Simulation summary

scandium telluride ScTe in #194, [0001] axis strained uniaxially by +1%
functional: r2SCAN meta-GGA
remark: doubtful: the average over energy may be far from the value at the Fermi level itself, and can even change the other way
density of states within about 0.2 eV of the Fermi level: 0.625 states/eV per atom

SnSSe in R3m, on the lattice of WSSe
functional: LDA (VWN)
density of states within about 0.2 eV of the Fermi level: 0.589 states/eV per atom
mean Fermi velocity: 7.230 10⁵ m/s

LiCd in P-6m2
functional: r2SCAN meta-GGA
density of states within about 0.2 eV of the Fermi level: 0.392 states/eV per atom
mean Fermi velocity: 10.11 10⁵ m/s

Pt6GaAl intermetallic in #123, pressurized to 1.5 GPa
functional: PW91
density of states within about 0.2 eV of the Fermi level: 0.642 states/eV per atom

Ti2SiTe6 in #12, under biaxial strain of +1% in the (001) plane
functional: GGA-PBEsol
density of states within about 0.2 eV of the Fermi level: 0.461 states/eV per atom

palladium silicide Pd2Si in #225, under biaxial strain of +0.5% in the (001) plane
functional: GGA-PBEsol
density of states within about 0.2 eV of the Fermi level: 0.530 states/eV per atom
mean Fermi velocity: 5.935 10⁵ m/s
energy relative to the unstrained cell: -1.050 meV/atom
mean in-plane stress, positive in tension: -0.946 GPa

WVS2Te2, two-dimensional (2D) nanosheet
functional: r2SCAN meta-GGA
density of states within about 0.2 eV of the Fermi level: 0.334 states/eV per atom
spin polarisation near the Fermi level: -39.49 %
largest spin moment on one atom: 0.787 μB

TaOTe in #31, pressurized to 7.5 GPa
functional: WC
density of states within about 0.2 eV of the Fermi level: 0.569 states/eV per atom